Simulation summary

PtZnAl4 [I422] by LDA => cell parameter a 6.126 Å, cell parameter along the c axis 4.967 Å, crystal density 6.564 g/cm^3, mean nearest-neighbour (NN) spacing 2.584 Å, minimum first-shell coordination distance d_min of Zn 2.483 Å, maximum distance from Zn to its first-shell neighbors 2.634 Å
Hg8S7Se [P3m1] by RPBE => calculated VBM–CBM gap 0.00 eV